Simulation summary

With r2SCAN meta-GGA, we obtain for Y2ZrCu in P4/mmm a small-sphere absorption in water over the 400–700 nm range of 20 μm²/μm³ and a small-sphere absorption in water over the 700–1350 nm range of 5.0 μm²/μm³.